Computed values

TASK run on Co on Si's site near the interface of pseudomorphic Si0.75Ge0.25 on Si(001), 2.1 Å into the Si0.75Ge0.25 from interface 1, at a site bonded to 4 Si (remark: one site in one model) finished: thermodynamic charge transition level ε(0/-1) referenced to the Si0.75Ge0.25 valence band maximum = 0.24 eV, thermodynamic charge transition level ε(-1/-2) referenced to the Si0.75Ge0.25 valence band maximum = 0.68 eV
r²SCAN run on Pt on Si's site near the interface of SiO2 on Si0.75Ge0.25(001) strained to Si, 3.4 Å deep in Si0.75Ge0.25, measured from interface 1 (remark: one site in one model) finished: thermodynamic charge transition level ε(0/-1) referenced to the Si0.75Ge0.25 valence band maximum = 0.38 eV